compound; space group; system; method; result; observed
CsCu2I3; Cmcm; -; DFT-PBE; "mass per unit volume 4.58 g/cm^3; energy relative to competing phases 2 meV atom⁻¹; cohesive energy 2.58 eV/atom"; density = 5.01 g/cm³ (single crystal)
TlYI4; C2/c; -; DFT (r2SCAN); magnetic moment per atom 0.00 μB/atom; -
Fe7Rh; P4/mmm; -; DFT (r2SCAN); ΔH_f -0.08 eV/atom; -
LiFe(PO4)F; P-1; start: r²SCAN; spin-polarised G₀W₀@r2SCAN; r²SCAN-based G₀W₀ offset of the lowest unoccupied d level above the conduction band edge 0.00 eV; -
CoF4; I4/m; -; r2SCAN+U; ΔH_f -1.64 eV/atom; -
LaMnON; Pmmn; -; DFT (r2SCAN); volume 15.7 Å3/atom; -
HfPtGa5; P4/mmm; -; DFT (r2SCAN); bulk modulus 116 GPa; -
TiOCl; Pmmn; -; r2SCAN linear response; "spin-wave bandwidth (linear response) 106 meV; linear-response Curie–Weiss temperature Θ_CW -143 K; spin-wave velocity v_sw from linear-response theory 49.2 km/s; Néel temperature in the mean-field approximation (linear response) 176 K"; -
RaHgSe2; Amm2; -; r2SCAN+rVV10; volume 32.9 Å3/atom; -
ScPt2Al; Pmma; -; DFT (r2SCAN); volume 15.9 Å3/atom; -
Sn4Ge3As2Te7; Cm; -; r2SCAN+rVV10; ΔH_f -0.11 eV/atom; -
YMg5Pt6Sn3; P31m; -; DFT-PBE; magnetic moment per atom 0.00 μB/atom; -